DFT results

Formula & System & Theory & Remark & Static energy of sublimation ΔE_sub, phonons and molecular vibrations excluded [kJ/mol] & Sublimation enthalpy at 298 K, estimated as the static lattice energy magnitude minus 2RT [kJ/mol] \\
\hline
sublimation 1/2 Sr2(C9H19N4)4(s) → SrC18H38N8(g) (C9H19N4 has SMILES CC(=CC(C)=NN(C)C)[N-]N(C)C) & molecular crystal, space group P21/c, 2 formula units per primitive cell & r²SCAN-D4//rev-vdW-DF2 & the same calculation in rev-vdW-DF2 missed its lab check on differences between like compounds & 153.3 & 148.4 \\